With HSE06, we obtain for Na<sub>Mg</sub>-Na<sub>Mg</sub> in MgO [#225] (charge 0, spin 1, about D2h symmetry, nucleus: Mg with 6 O at 2.07 to 2.19 Å, 2.19 Å from the atom with the most spin, mean of 4 alike) (remark: HSE06, which gave the structure, may spread the hole too far; the isotropic part lacks core polarization) a ²⁵Mg isotropic hyperfine coupling constant of 0.96 MHz and an axial component b of the ²⁵Mg hyperfine tensor (A<sub>∥</sub> = A<sub>iso</sub> + 2b) of -0.10 MHz.

Calculations on Mg on Si's site next to Sn on Si's site in alpha-quartz SiO2 [P3221] (charge -1, spin 1/2, about C1 symmetry, nucleus: Mg with 4 O at 1.82 to 2.01 Å, part of the defect, 2.01 Å from the atom with the most spin) with PBEsol on HSE06 geometries (remark: HSE06, which gave the structure, may spread the hole too far; the isotropic part lacks core polarization) yield a ²⁵Mg isotropic hyperfine coupling constant of 3.33 MHz and an axial component b of the ²⁵Mg hyperfine tensor (A<sub>∥</sub> = A<sub>iso</sub> + 2b) of -0.19 MHz.

With r2SCAN on HSE06 geometries, we obtain for Al on In's site next to Mg on In's site in bixbyite In2O3 [Ia-3] (charge 0, spin 1/2, on the In site with 6 O at a mean 2.18 Å and the In site with 6 O at a mean 2.19 Å, about C1 symmetry, nucleus: Mg with 5 O at 2.01 to 2.28 Å, part of the defect, 2.6 Å from the atom with the most spin) (remark: a lower, rearranged state exists; the isotropic part lacks core polarization) a ²⁵Mg isotropic hyperfine coupling constant of 2.96 MHz and an axial component b of the ²⁵Mg hyperfine tensor (A<sub>∥</sub> = A<sub>iso</sub> + 2b) of -0.11 MHz.

With r2SCAN on HSE06 geometries, we obtain for Mg<sub>Ga</sub>-Zn<sub>Ga</sub> in zinc blende GaP (charge -1, spin 1/2, about Cs symmetry, nucleus: Mg with 4 P at 2.45 to 2.52 Å, part of the defect, 2.52 Å from the atom with the most spin) (remark: probably depends on the cell's size; the isotropic part lacks core polarization) a ²⁵Mg isotropic hyperfine coupling constant of 0.42 MHz and an axial component b of the ²⁵Mg hyperfine tensor (A<sub>∥</sub> = A<sub>iso</sub> + 2b) of -1.06 MHz.

With r2SCAN on HSE06 geometries, we obtain for C on O's site next to Mg on Ga's site in beta-Ga2O3 [C2/m] (charge 0, spin 1/2, on the O site with 3 Ga at a mean 1.91 Å and the Ga site with 6 O at a mean 2.00 Å, about C1 symmetry, nucleus: Mg with 5 O at 1.98 to 2.10 Å, part of the defect, 2.74 Å from the atom with the most spin) (remark: the isotropic part lacks core polarization) a ²⁵Mg isotropic hyperfine coupling constant of -3.15 MHz and an axial component b of the ²⁵Mg hyperfine tensor (A<sub>∥</sub> = A<sub>iso</sub> + 2b) of -0.69 MHz.

With DD-PBE0 on HSE06 geometries, we obtain for Mg<sub>Hf</sub>-S<sub>O</sub> in monoclinic HfO<sub>2</sub> [#14] (charge +1, spin 1/2, on the O site with 3 Hf at a mean 2.08 Å, about C1 symmetry, nucleus: Mg with 6 O at 2.00 to 2.47 Å and 1 S at 2.43 Å, part of the defect, 2.43 Å from the atom with the most spin) (remark: this charge is never the stable one; the isotropic part lacks core polarization) a ²⁵Mg isotropic hyperfine coupling constant of 1.14 MHz and an axial component b of the ²⁵Mg hyperfine tensor (A<sub>∥</sub> = A<sub>iso</sub> + 2b) of -0.17 MHz.

Calculations on Ga<sub>Si</sub>-Mg<sub>Si</sub> in 4H-CSi (4H polytype, charge 0, spin 3/2, on the hexagonal site of Si and the quasi-cubic site of Si, about Cs symmetry, nucleus: Mg with 4 C at 2.08 to 2.17 Å, part of the defect, 2.08 Å from the atom with the most spin) with r2SCAN on HSE06 geometries (remark: the isotropic part lacks core polarization) yield a ²⁵Mg isotropic hyperfine coupling constant of 4.71 MHz and an axial component b of the ²⁵Mg hyperfine tensor (A<sub>∥</sub> = A<sub>iso</sub> + 2b) of 0.50 MHz.

Calculations on Mg<sub>C</sub>-S<sub>C</sub> in cubic diamond (C) (charge +1, spin 1/2, about C3v symmetry, nucleus: Mg with 9 C at 1.82 to 2.24 Å and 1 S at 2.16 Å, part of the defect, 1.82 Å from the atom with the most spin) with HSE06 (remark: the isotropic part lacks core polarization) yield a ²⁵Mg isotropic hyperfine coupling constant of -77.4 MHz and an axial component b of the ²⁵Mg hyperfine tensor (A<sub>∥</sub> = A<sub>iso</sub> + 2b) of -0.20 MHz.

Calculations on Mg<sub>Ga</sub>-Mn<sub>Ga</sub> in wurtzite GaN [#186] (charge -1, spin 2, about Cs symmetry, nucleus: Mg with 4 N at 2.03 to 2.09 Å, part of the defect, 3.13 Å from the atom with the most spin) with r2SCAN on HSE06 geometries (remark: the isotropic part lacks core polarization) yield a ²⁵Mg isotropic hyperfine coupling constant of -0.48 MHz and an axial component b of the ²⁵Mg hyperfine tensor (A<sub>∥</sub> = A<sub>iso</sub> + 2b) of -0.15 MHz.

With HSE06, we obtain for C<sub>N</sub>-Mg<sub>Al</sub> in wurtzite AlN (charge -1, spin 1/2, about C3v symmetry, nucleus: Mg with 3 N at 2.01 to 2.02 Å and 1 C at 2.16 Å, part of the defect, 2.16 Å from the atom with the most spin) (remark: the isotropic part lacks core polarization) a ²⁵Mg isotropic hyperfine coupling constant of -13.7 MHz and an axial component b of the ²⁵Mg hyperfine tensor (A<sub>∥</sub> = A<sub>iso</sub> + 2b) of -3.74 MHz.

Calculations on C<sub>N</sub>-Mg<sub>Si</sub> in beta-N<sub>4</sub>Si<sub>3</sub> (charge 0, spin 1/2, on the N site with 3 Si at a mean 1.73 Å, about C1 symmetry, nucleus: Mg with 3 N at 1.90 to 1.92 Å and 1 C at 2.27 Å, part of the defect, 2.27 Å from the atom with the most spin) with DD-PBE0 on HSE06 geometries (remark: the isotropic part lacks core polarization) yield a ²⁵Mg isotropic hyperfine coupling constant of -5.02 MHz and an axial component b of the ²⁵Mg hyperfine tensor (A<sub>∥</sub> = A<sub>iso</sub> + 2b) of -2.25 MHz.

With r2SCAN on HSE06 geometries, we obtain for Mg<sub>Ti</sub>-V<sub>O</sub> in rutile O<sub>2</sub>Ti [#136] (charge +1, spin 1/2, about C1 symmetry, nucleus: Mg with 5 O at 1.95 to 2.02 Å, part of the defect, 2.0 Å from the atom with the most spin) (remark: this charge is never the stable one; the isotropic part lacks core polarization) a ²⁵Mg isotropic hyperfine coupling constant of 3.31 MHz and an axial component b of the ²⁵Mg hyperfine tensor (A<sub>∥</sub> = A<sub>iso</sub> + 2b) of -0.23 MHz.